revTPSS gives In2Ga3As5 (Imm2) (remark: doubtful: it includes the strain energy of another functional's geometry) a formation energy of -0.24 eV/atom.
DFT-PBEsol gives tetragonal SrHfPb$_{2}$O$_{6}$ (P4mm) a formation energy of -2.13 eV/atom.
PET-OMat-S (machine-learned potential) gives cubic CoIn$_{2}$ (Fm$\bar{3}$m) a formation energy of 0.09 eV/atom.
PET-OMAD-S+D3(BJ) (machine-learned potential) predicts that tetragonal RbKSnCl$_{6}$ (I$\bar{4}$) has a formation energy of -1.65 eV/atom.
r²SCAN+D3(BJ) predicts that trigonal PoSbBr (P3m1) has a formation energy of -0.45 eV/atom.
DFT-r2SCAN predicts that BaNaBiS3 (P21/m) has a formation energy of -1.27 eV/atom.
BLYP predicts that rhombohedral Ta$_{2}$V$_{3}$Rh (R$\bar{3}$m) has a formation energy of -0.24 eV/atom.
DFT-r2SCAN predicts that rhombohedral Cr$_{5}$Al$_{2}$CN$_{2}$ (R$\bar{3}$m) (magnetic ordering: ferromagnetic) (remark: doubtful) has a formation energy of -0.35 eV/atom.